Simulation summary

At the r2SCAN+rVV10 level, the etch step *Ga + *OH + HCl(g) → *Ga-Cl + H2O(g) (HCl turning OH into H2O) on GaAs(110) with OH singly bound to each top Ga and H singly bound to each top As (1.35 nm² cell) (remark: the saddle covers only a later part of the step; the surface is metastable, as it has a lower form) shows a transition-state Bader charge of the reacting Ga atom of 1.11 e, a transition-state Bader charge of the reacting O atom of -1.30 e, a transition-state Bader charge of the reacting Cl atom of -0.74 e and a transition-state Bader charge of the reacting H atom of 0.64 e.

According to r2SCAN+rVV10, the etch step *NH + HI(g) → I (on 1 Ga) + *NH-H (HI splitting its H-I bond) on GaN(10-10) surface passivated with one fluorine atom on every top-layer gallium and one hydrogen atom on every top-layer nitrogen (0.99 nm² cell) (remark: charges from the smooth valence density) has a transition-state Bader charge q of the reacting gallium atom of 1.72 e, a transition-state Bader charge q of the reacting nitrogen atom of -1.54 e, a transition-state Bader charge q of the reacting iodine atom of -0.36 e and a transition-state Bader charge q of the reacting hydrogen atom of 0.33 e.